{"formula": "Fe8O48SbY23", "sg": "P1", "xc": "r2SCANh", "remark": "the magnetic order is undecided", "largest atomic magnetic moment [μ_B]": 3.73, "μ0M [T]": 0.33}
{"formula": "CoFe3Si4Ta4", "sg": "Pm", "xc": "r2SCAN+rVV10", "largest atomic magnetic moment [μ_B]": 2.13, "μ0M [T]": 0.15, "magnitude of the spin polarisation of the Fermi-level density of states [%]": 11}
{"formula": "Ni3Pt8Zn", "sg": "P-3m1", "xc": "DFT-r2SCAN", "largest atomic magnetic moment [μ_B]": 1.13, "μ0M [T]": 0.00, "magnitude of the spin polarisation of the Fermi-level density of states [%]": 0.00, "FM stabilisation energy against the most favourable competing order [meV per magnetic atom]": -29.1}
{"formula": "Cu2Ni3Sc", "sg": "P213", "xc": "DFT-r2SCAN", "remark": "the magnetic order is undecided", "largest atomic magnetic moment [μ_B]": 0.22, "μ0M [T]": 0.08, "magnitude of the spin polarisation of the Fermi-level density of states [%]": 49, "FM stabilisation energy against the most favourable competing order [meV per magnetic atom]": 3}
{"formula": "O9V5", "sg": "C2/m", "xc": "DFT-r2SCAN", "largest atomic magnetic moment [μ_B]": 1.47, "μ0M [T]": 0.53, "FM stabilisation energy against the most favourable competing order [meV per magnetic atom]": 4}
{"formula": "Al4FeNi11", "sg": "I4/mmm", "xc": "DFT-r2SCAN", "largest atomic magnetic moment [μ_B]": 2.96, "μ0M [T]": 0.38, "magnitude of the spin polarisation of the Fermi-level density of states [%]": 58, "FM stabilisation energy against the most favourable competing order [meV per magnetic atom]": 142}
{"formula": "CuO4Se", "sg": "P-1", "observed": "CuO4Se (Pnma): ordered moment 0.9 μB (for Cu, 7.2 K)", "xc": "DFT-r2SCAN", "largest atomic magnetic moment [μ_B]": 0.69, "μ0M [T]": 0.00, "FM stabilisation energy against the most favourable competing order [meV per magnetic atom]": -3}
{"formula": "AsBiSc3", "sg": "Pnma", "xc": "DFT-r2SCAN", "largest atomic magnetic moment [μ_B]": 0.25, "μ0M [T]": 0.00, "magnitude of the spin polarisation of the Fermi-level density of states [%]": 0.00, "FM stabilisation energy against the most favourable competing order [meV per magnetic atom]": -5}